First-principles data

Formula	Symmetry	Case	Method	Remark	Result	measured
W2Si3C5	I-4m2	-	PET-MAD-S 1.6 (machine-learned potential)	-	cell volume per atom 11.3 A^3/atom	-
Cd₃F₂Br₂Cl₂	No. 69	-1% axial strain in the [010] direction	revPBE+D3	-	calculated direct band gap 2.243 eV	-
STO	No. 38	in the unit cell of BaTiO₃	PBE	-	mean distance to the closest neighbouring atom 2.037 Å; mean bond length between the Sr site and its 12 nearest neighbours 2.880 Å	-
aluminum tantalate	No. 115	-	r²SCANh	-	calculated electronic band gap 4.24 eV	-
Ga2Al3P2As3	R3m	+1% uniaxial strain along [1-100]	PBEsol	-	cell volume per atom 21.9 A^3/atom	-
CuIn4	I4/mmm	-	PBEsol	-	ΔH_f 0.06 eV atom⁻¹	-
rubidium fluoride	No. 194	-	PBE+D3(BJ)	doubtful: it includes the strain energy of another functional's geometry	ΔE (vs. Pm3̄m phase) -17.47 meV per atom	-
Co	Fm-3m	-	PBEsol	-	density 9.441 g/cc; mean distance to the closest neighbouring atom 2.447 Å; unit-cell parameter a 3.461 Å; mean bond length between the Co site and its 12 nearest neighbours 2.447 Å	density = 8.8 g/cm³ (fcc, 298 K), a = 3.545 Å (fcc, bulk)